Simulation summary

Crystal & Symmetry & System & Method & Remark & Result & expt. \\
\hline
monoclinic In3Cu5O4 & Cm & - & revPBE & doubtful: the average over energy may be far from the value at the Fermi level itself, and can even change the other way & DOS within ~0.4 eV of EF 0.197 states/eV per atom & - \\
monoclinic FeZnO2 & C2/m & - & GGA-PBEsol & not the ground state; doubtful & DOS within ~0.4 eV of EF 0.577 states/eV per atom & - \\
AgAuTe & Cmcm & - & GGA-PBEsol & - & V/N 24.5 Å³/atom & - \\
tetragonal PbSnSeTe & P4/mmm & +3.6% (001) biaxial strain & RPBE & - & energy difference ΔE with respect to the unstrained lattice 23.08 meV/atom; average in-plane normal stress (+ tensile, − compressive) 2.880 GPa & - \\
AlSb & Pm-3m & - & LDA & - & calculated Eg 0.00 eV & AlSb (F-43m): band gap = 1.6 eV (300 K) \\
L12 Pd3Au & Pm-3m & -2% biaxial strain in the (110) plane & GGA-PBEsol & - & lowest q = 0 optical phonon frequency ν_opt (minus sign if imaginary) 129.5 cm⁻¹ & - \\
monoclinic Ti3PtSi4 & Pm & - & PET-OMat-S (machine-learned potential) & - & lowest q = 0 optical phonon frequency ν_opt (minus sign if imaginary) 78.47 cm⁻¹ & - \\
monoclinic ordered In0.5Ga0.5AlSe3 & Cm & - & LDA & doubtful & hole eff. mass (directional harmonic avg.) 0.664 mₑ & - \\
rhombohedral YAlN2 & R-3m & - & LDA & - & lowest q = 0 optical phonon frequency ν_opt (minus sign if imaginary) 170.4 cm⁻¹ & - \\
Pb2ZnF6 & Immm & on the lattice of Sn2ZnF6 & rev-vdW-DF2 & - & mean nearest-neighbor separation 2.225 Å; avg. NN distance at the Pb site (6 neighbors) 2.472 Å & - \\
Zn2BiBr & R3m & - & r2SCAN+D3(BJ) & - & DOS within ~0.2 eV of EF 0.140 states/eV per atom & - \\
GaAlPSb & Pmm2 & - & rVV10 & doubtful: it includes the strain energy of another functional's geometry & enthalpy of formation -0.28 eV/atom & - \\
rhombohedral hafnium germanate (HfGeO4) & R-3m & - & CHGNet 0.3.0 (machine-learned potential) & - & shear modulus (VRH average) 58.57 GPa; VRH Young's modulus 162.1 GPa; stiffness matrix element C11 371.4 GPa; stiffness matrix element C12 213.6 GPa; stiffness matrix element C13 234.0 GPa; stiffness matrix element C33 216.0 GPa & - \\
CsCl-type cobalt monoaluminide & - & - & GGA-PBE & - & DOS within ~0.2 eV of EF 0.447 states/eV per atom; Fermi-surface average of vF 3.081 10⁵ m/s & - \\
trigonal EuGeSb2 & P3m1 & in the EuSiSb2 lattice & GGA-PBEsol & doubtful & DOS within ~0.2 eV of EF 0.894 states/eV per atom; spin polarisation in the vicinity of the Fermi level 24.71 % & - \\
orthorhombic ditantalum pentoxide (Ta2O5) & Cmmm & - & GGA-PBEsol & - & unit cell dimension a 3.845 Å; b lattice parameter 13.02 Å; length of lattice vector c 3.865 Å; density 7.585 g/cm^3; mean nearest-neighbor separation 1.936 Å; shortest bond length from O to its first coordination sphere 1.903 Å & Ta2O5 (phase not stated): density = 8.2 g/cm³ (printed as specific gravity) \\
CdHgZn2S4 & P3m1 & -1% biaxial strain in the (0001) plane & GGA-PBE & - & strain along the (0001) plane normal 0.692 % & - \\
hexagonal LaZn3Si2 & P6/mmm & P63/m symmetry prior to optimization & MACE-MPA-0 (machine-learned potential) & - & total-energy difference E − E_P6/mmm 0.00 meV/atom & - \\
TiZr2O6 & Immm & at 6 GPa & LDA & - & calculated Eg 1.70 eV & - \\
LuVHg & Fmm2 & - & MACE-MPA-0 (machine-learned potential) & - & B0 54 GPa & - \\
trigonal hafnium(IV) sulfide (HfS2) & P-3m1 & in the NbS2 lattice & LDA (VWN) & - & DOS within ~0.2 eV of EF 0.145 states/eV per atom & - \\
hexagonal HfWN2 & P-6 & - & GGA-PBEsol & doubtful: it includes the strain energy of another functional's geometry & enthalpy of formation -1.15 eV/atom & - \\
tetragonal Nb2W2Mo & I4/mmm & +4.5% (001) biaxial strain & PET-OMat-S (machine-learned potential) & - & energy difference ΔE with respect to the unstrained lattice 80.08 meV/atom; average in-plane normal stress (+ tensile, − compressive) 16.27 GPa & - \\
tetragonal Ba2PbSnO6 & P4/mmm & - & GGA-PBEsol & - & enthalpy of formation -2.03 eV/atom & - \\